{"compound": "Cs₅AuO₂Te", "space_group": "P4/mmm, no. 123", "method": "PBEsol", "lowest optical phonon at the zone centre (negative if imaginary) [cm⁻¹]": 31.02}
{"compound": "Fr₂K₂OCl₂", "space_group": "I4/mmm, no. 139", "method": "HSE06", "theoretical band gap [eV]": 2.22}